First-principles data

According to HSE06 ΔSCF on r2SCAN+rVV10 geometries, a surface Hf atom (bonded to 4 O and 2 F, and to O of the adsorbate; 1.0 Å below the adsorbate-free surface's top heavy atom) beside intact adsorbed acetylacetone (enol) on fluorinated monoclinic HfO2(001), with 7.6 bridging F per nm² (coverage 0.95 per nm²) (remark: its lab check passed, but had no case like this; one of several forms of this termination; the surface is metastable, as it has a lower form; less sure for a transition metal in a compound) has a Hf 4f7/2 binding energy shift relative to the substrate peak of 0.13 eV.
At the r2SCAN ΔSCF on r2SCAN+rVV10 geometries level, a Hf atom (bonded to 3 N and C, and to 2 O of the surface) of intact adsorbed HfCp(NMe2)3 on clean β-Ga2O3(010) surface (at a coverage of 0.73/nm²) (remark: not checked against measurements; the surface is metastable, as it has a lower form; partly dissociated, with a bond stretched by over 18%; a bond of the surface opens; less sure for a transition metal in a compound) shows a Hf 4f7/2 core-electron binding energy shift (ΔCEBE) from Hf attached to 3 N and 5 C in gaseous (C5H5)Hf[N(CH3)2]3 of 2.05 eV, an initial-state part of the Hf 4f7/2 shift (relative to Hf bonded to 3 N and 5 C in gaseous HfCp(NMe2)3) of 3.03 eV and a final-state (screening) part of the Hf 4f7/2 shift (relative to Hf bonded to 3 N and 5 C in gaseous HfCp(NMe2)3) of -0.98 eV.
According to PBEsol ΔSCF on r2SCAN+rVV10 geometries, a Hf atom (bonded to 4 N, and to O of the surface) of intact adsorbed Hf(NMe2)4 on a-Si2N2O carrying 1.7 NH2, 3.4 OH and 3.4 NH groups per square nanometre (at a coverage of 0.85/nm²) (remark: not checked against measurements; one small patch, and a learned potential made the glass; the surface is metastable, as it has a lower form; less sure for a transition metal in a compound) has a Hf 4f7/2 binding energy shift relative to Hf bonded to 4 N in gas-phase Hf(NMe2)4 of 0.04 eV.